Simulation summary

Zr3TiN4 (space group #139), carbon-on-nitrogen substitution (C_{N}) (next to 1 Ti and 5 Zr), on 1 of 16 sublattice sites by SevenNet-l3i5 (machine-learned potential) → substitution energy 1.50 eV
Zr5Ti3Se8 (space group #8) by DFT (LDA) (remark: doubtful: it includes the strain energy of another functional's geometry) → E_f -1.31 eV per atom